With BEEF-vdW, we obtain for GaCuMn (space group P-6m2, hexagonal) (remark: doubtful: it includes the strain energy of another functional's geometry) an E_form of -0.03 eV per atom.
Calculations on VNbO4 (space group Cmcm, orthorhombic) with optB88-vdW (remark: doubtful: it includes the strain energy of another functional's geometry) yield an E_form of -2.68 eV per atom.
With GGA-PBEsol, we obtain for Hf4Cu4Sn2Si2As3P (space group Fmm2) an E_form of -0.51 eV per atom.
Calculations on NaGeF2Br (space group P21/m) with PET-MAD-S 1.6 (machine-learned potential) yield an E_form of -2.06 eV per atom.
Calculations on GaIrSc (space group Pnma, orthorhombic) with optB86b-vdW (remark: doubtful: it includes the strain energy of another functional's geometry) yield an E_form of -0.87 eV per atom.
Calculations on Bi4SnS7 (space group Cm, monoclinic) with r²SCAN (remark: doubtful: it includes the strain energy of another functional's geometry) yield an E_form of -0.41 eV per atom.
Calculations on Hf2Sb (space group I4/mmm, tetragonal) with LDA (remark: doubtful: it includes the strain energy of another functional's geometry) yield an E_form of -0.44 eV per atom.
Calculations on MnTi2Se6 (space group C2/m, monoclinic) with HSE (remark: doubtful: it includes the strain energy of another functional's geometry) yield an E_form of -1.01 eV per atom.
With GGA-PBEsol, we obtain for TlCdAsBr6 (space group P312) an E_form of -0.78 eV per atom.
Calculations on Cd4ZnTe5 (space group I-4) with HSE yield an E_form of -0.60 eV per atom.
With PBEsol+D3(BJ), we obtain for ordered Al0.75In0.25N (space group Pm-3m, cubic) (remark: doubtful: it includes the strain energy of another functional's geometry) an E_form of -0.84 eV per atom.
With vdW-DF2, we obtain for SnPtLu (space group P-62m, hexagonal) (remark: doubtful: it includes the strain energy of another functional's geometry) an E_form of -0.80 eV per atom.
With HSE, we obtain for AlCo3Y2 (space group R-3m, rhombohedral) (remark: doubtful: it includes the strain energy of another functional's geometry) an E_form of 0.03 eV per atom.
With MACE-MPA-0 (machine-learned potential), we obtain for Nb2WSiGe (space group Pmc21) an E_form of -0.36 eV per atom.
Calculations on InPt2MgBa (space group I-4m2, tetragonal) with HSE yield an E_form of -0.83 eV per atom.
With GAM, we obtain for Hf3Zr2V3N8 (space group R3m) (remark: doubtful: it includes the strain energy of another functional's geometry) an E_form of -0.71 eV per atom.